DFT results

An H atom (of a hydroxyl; nearest O at 0.980 and 1.81 Å; its O has In at 2.12 Å (which has 6 O), In at 2.14 Å (6 O)) at interstitial H (charge +1; as a hydroxyl; nearest metals Ga at 2.5 Å, Ga at 2.5 Å, In at 2.7 Å, In at 2.7 Å and In at 3.0 Å) in amorphous InGaZnO₄ generated with a cooling rate of 3 K/ps was studied in HSE06 on r²SCAN geometries (remark: such values missed their lab check, which had only other elements; a learned potential made the glass), where its quadrupolar coupling C_Q(²H) equals 0.244 MHz and its EFG asymmetry parameter η equals 0.05.